Calculated properties

La3Ga3Cr2O12 [Ia-3d]; DFT (r2SCAN); site magnetic moment (max.): 2.45 μ_B; magnetisation μ0M: 0.00 T; FM stabilisation energy against the most favourable competing order: -1 meV per magnetic atom
Cu2AlO3 [No. 59]; r2SCAN+U+rVV10; site magnetic moment (max.): 0.44 μ_B; magnetisation μ0M: 0.00 T; FM stabilisation energy against the most favourable competing order: -8 meV per magnetic atom
CsCrVO3F3 [No. 62]; r2SCAN+U (remark: the magnetic order is undecided); site magnetic moment (max.): 2.37 μ_B; magnetisation μ0M: 0.27 T; FM stabilisation energy against the most favourable competing order: 1 meV per magnetic atom
Mg15NiO16 [R-3m]; r2SCAN+U (remark: the magnetic order is undecided); site magnetic moment (max.): 1.69 μ_B; magnetisation μ0M: 0.08 T; FM stabilisation energy against the most favourable competing order: 0.0 meV per magnetic atom
W2HCl5 [No. 8]; r2SCAN+U+rVV10; site magnetic moment (max.): 1.08 μ_B; magnetisation μ0M: 0.00 T
ordered Rb0.5K0.5FeSiO4 [No. 4]; r2SCAN+U+rVV10; site magnetic moment (max.): 3.83 μ_B; magnetisation μ0M: 0.00 T; FM stabilisation energy against the most favourable competing order: -9 meV per magnetic atom
Co3Ge [No. 194]; DFT (r2SCAN) (remark: the magnetic order is undecided); site magnetic moment (max.): 1.56 μ_B; magnetisation μ0M: 1.13 T; magnitude of the spin polarisation of the Fermi-level density of states: 52 %; FM stabilisation energy against the most favourable competing order: 1 meV per magnetic atom
KBa3Hf2Nb2O12 [No. 166]; r2SCAN+rVV10 (remark: the magnetic order is undecided); site magnetic moment (max.): 0.22 μ_B; magnetisation μ0M: 0.00 T; magnitude of the spin polarisation of the Fermi-level density of states: 0.00 %; FM stabilisation energy against the most favourable competing order: -4 meV per magnetic atom
CePd3Se4 [Pm-3n]; DFT (r2SCAN) (remark: the magnetic order is undecided); site magnetic moment (max.): 0.92 μ_B; magnetisation μ0M: 0.06 T; magnitude of the spin polarisation of the Fermi-level density of states: 26 %; FM stabilisation energy against the most favourable competing order: 2 meV per magnetic atom
Ge3NbN5 [No. 164]; DFT (r2SCAN) (remark: the magnetic order is undecided); site magnetic moment (max.): 0.39 μ_B; magnetisation μ0M: 0.09 T; magnitude of the spin polarisation of the Fermi-level density of states: 68 %; FM stabilisation energy against the most favourable competing order: 0.0 meV per magnetic atom
MnMoO4 [No. 8]; hybrid DFT (HSE06); site magnetic moment (max.): 4.16 μ_B; magnetisation μ0M: 0.00 T; FM stabilisation energy against the most favourable competing order: -16 meV per magnetic atom
TiPdSb [No. 216]; DFT (r2SCAN) (remark: the magnetic order is undecided); site magnetic moment (max.): 0.89 μ_B; magnetisation μ0M: 0.00 T; magnitude of the spin polarisation of the Fermi-level density of states: 0.00 %; FM stabilisation energy against the most favourable competing order: 0.0 meV per magnetic atom